DFT results

formula	case	functional	remark	result
W(NtBu)2(NMe2)2 adsorbed on a free monolayer of WSe2	0.66 intact molecules per nm²	rev-vdW-DF2//r²SCAN+rVV10	not checked against measurements	E_slab+ads − E_slab − E_ads,free -0.75 eV
atomic I adsorbed on Al-terminated θ-CuAl2(001) precovered with 21.9 Cu per nm²	1.46 nm² cell	optB88-vdW//rev-vdW-DF2	the same calculation in rev-vdW-DF2 missed its lab check on clean surfaces; the surface itself rearranges; the layer rearranges into a lower form than its reference; the layer is metastable	chemisorption or physisorption energy (negative if bound) -2.29 eV; change in E_ads with respect to the pristine surface (positive = less strongly bound) 0.54 eV
MoH2Cp2 adsorbed on Mo(110) precovered with 11.4 O per nm²	periodic surface cell of 1.75 square nanometres	RPBE//rev-vdW-DF2	the same calculation in rev-vdW-DF2 missed its lab check on clean surfaces; an adsorbate's ring lies on the surface, and has nearly left its metal; the layer has a lower arrangement that the search missed	chemisorption or physisorption energy (negative if bound) 0.25 eV
SiFI3 adsorbed on Si/Ti-terminated C54-TiSi2(131) (axes a < b < c)	-	rev-vdW-DF2	this method missed its lab check; an adsorbate has partly split; close to its periodic image, so may depend on the cell's size; some starts fell apart, so it may be short-lived	chemisorption or physisorption energy (negative if bound) -2.65 eV; ΔE_form (ref. HF(g), SiH4(g), HI(g), H2(g)) -5.81 eV
B2H6 adsorbed on GaN(0001) with NH2 on 3/4 of the top Ga atoms and NH3 on the remaining 1/4	0.95 intact molecules per nm²	HSE06-D3//r²SCAN+rVV10	not checked against measurements; the slab has an unscreened polarization field	E_slab+ads − E_slab − E_ads,free -0.27 eV
CoCp(CO)2 adsorbed on Si-terminated CoSi2(111) precovered with 6.1 Co per nm²	1.49 nm² cell	r²SCAN+rVV10//rev-vdW-DF2	the same calculation in rev-vdW-DF2 missed its lab check on clean surfaces; may include the slab's own magnetism; an adsorbed state may be short-lived; it may split as it lands	chemisorption or physisorption energy (negative if bound) -2.96 eV; change in E_ads with respect to the pristine surface (positive = less strongly bound) -1.33 eV
HBr adsorbed on H-terminated Ge(111), with one H on each top Ge atom	0.80 intact molecules per nm²	RPBE-D3//r²SCAN+rVV10	not checked against measurements	E_slab+ads − E_slab − E_ads,free -0.17 eV
PH3 adsorbed on bare TaC(100)	coverage 0.78 per nm², intact	RPBE	the same calculation in r2SCAN+rVV10 missed its lab check	E_slab+ads − E_slab − E_ads,free -0.45 eV
Rh(acetylacetonato)3 on (211)-oriented Rh with predeposited H at an areal density of 10.1 atoms/nm²	1.78 nm² cell, acac: acetylacetonate	rev-vdW-DF2	this method missed its lab check on clean surfaces	chemisorption or physisorption energy (negative if bound) -2.13 eV; change in E_ads with respect to the pristine surface (positive = less strongly bound) 0.69 eV
Zr(NMe2)4 adsorbed on Si(111), with one Cl on each top Si atom	0.87 intact molecules per nm²	rev-vdW-DF2//r²SCAN+rVV10	not checked against measurements; the gap nearly closes, so it's sensitive to the cell and method	E_slab+ads − E_slab − E_ads,free -0.58 eV
CoCp2 adsorbed on hydroxylated wurtzite ZnO(0001), with 5.6 bridging OH per nm²	coverage 0.92 per nm², intact	rev-vdW-DF2//r²SCAN+rVV10	not checked against measurements; the slab has an unscreened polarization field; at best metastable, as a reacted form is lower in r2SCAN+rVV10	E_slab+ads − E_slab − E_ads,free -0.57 eV
AlF3 on the (111) surface of platinum	-	RPBE//rev-vdW-DF2	the same calculation in rev-vdW-DF2 missed its lab check	chemisorption or physisorption energy (negative if bound) -0.34 eV; formation energy referenced to solid Al and gas-phase HF and H2 -3.85 eV
adsorbed CH3 on Ru(10-15) (cyclopentadienyl precoverage 1.8 nm⁻²)	periodic surface cell of 1.69 square nanometres	RPBE//rev-vdW-DF2	the same calculation in rev-vdW-DF2 missed its lab check on clean surfaces	chemisorption or physisorption energy (negative if bound) -2.00 eV
acetic acid adsorbed on bare β-Si3N4(10-10)	coverage 0.76 per nm², intact	RPBE-D3//r²SCAN+rVV10	not checked against measurements; at best metastable, as a reacted form is lower in r2SCAN+rVV10; a bond of the surface opens	E_slab+ads − E_slab − E_ads,free -2.42 eV
atomic Cl adsorbed on Si-terminated NbSi2(10-12) precovered with 13.7 O per nm²	1.53 nm² cell	rev-vdW-DF2	this method missed its lab check on clean surfaces; the surface itself rearranges; the layer rearranges into a lower form than its reference; the layer has a lower arrangement that the search missed; may include a further rebuilding of the surface	chemisorption or physisorption energy (negative if bound) -4.36 eV
HBr adsorbed on hydroxylated monoclinic ZrO2(-111), with 2.3 terminal OH, 2.3 bridging OH and 2.3 H2O per nm²	coverage 0.75 per nm², intact	rev-vdW-DF2//r²SCAN+rVV10	not checked against measurements; at best metastable, as a reacted form is lower in r2SCAN+rVV10	E_slab+ads − E_slab − E_ads,free -0.35 eV
IrF6 adsorbed on Ir(211) precovered with 3.7 B per nm²	1.09 nm² cell	r²SCAN+rVV10//rev-vdW-DF2	the same calculation in rev-vdW-DF2 missed its lab check on clean surfaces	chemisorption or physisorption energy (negative if bound) -4.61 eV
SiH3N(CH3)2 adsorbed on Si-terminated NiSi2(111) precovered with 3.5 N(CH3)2 per nm²	1.15 nm² cell	optB88-vdW//rev-vdW-DF2	the same calculation in rev-vdW-DF2 missed its lab check on clean surfaces	chemisorption or physisorption energy (negative if bound) -0.63 eV
CuI adsorbate on Al/Cu-terminated η2-CuAl(001) slab (axes b < c < a)	-	r²SCAN+rVV10//rev-vdW-DF2	the same calculation in rev-vdW-DF2 missed its lab check	chemisorption or physisorption energy (negative if bound) -3.64 eV; formation energy referenced to solid Cu and gas-phase HI and H2 -1.63 eV
I adatom on Ni/Si-terminated NiSi(111) at an initial O coverage of 13.0 nm⁻²	periodic surface cell of 1.16 square nanometres	r²SCAN+rVV10//rev-vdW-DF2	the same calculation in rev-vdW-DF2 missed its lab check on clean surfaces; the surface itself rearranges; the layer rearranges into a lower form than its reference; may include a further rebuilding of the surface	chemisorption or physisorption energy (negative if bound) -1.65 eV; change in E_ads with respect to the pristine surface (positive = less strongly bound) 1.26 eV
SiHCl3 adsorbed on O-precovered (16.3 nm⁻²) Si-terminated Mo3Si(110)	periodic surface cell of 1.35 square nanometres	r²SCAN+rVV10//rev-vdW-DF2	the same calculation in rev-vdW-DF2 missed its lab check on clean surfaces; the surface itself rearranges; the layer rearranges into a lower form than its reference; the search may have missed a lower arrangement of the layer; may include a further rebuilding of the surface	chemisorption or physisorption energy (negative if bound) -0.46 eV
Ru(EtCp)2 adsorbed on hydroxylated bixbyite In2O3(111), with 3.4 bridging OH per nm²	0.56 intact molecules per nm²	rev-vdW-DF2//r²SCAN+rVV10	not checked against measurements	E_slab+ads − E_slab − E_ads,free -0.95 eV
BF3 on fluorinated anatase TiO2(101), 5.2 terminal + 5.2 bridging F per nm²	0.86 intact molecules per nm²	RPBE-D3//r²SCAN+rVV10	not checked against measurements	E_slab+ads − E_slab − E_ads,free -0.15 eV
AlI3(ads) on NiAl(100) with Al termination	-	r²SCAN+rVV10//rev-vdW-DF2	the same calculation in rev-vdW-DF2 missed its lab check; some starts fell apart, so it may be short-lived	chemisorption or physisorption energy (negative if bound) -3.19 eV; formation energy referenced to solid Al and gas-phase HI and H2 -6.02 eV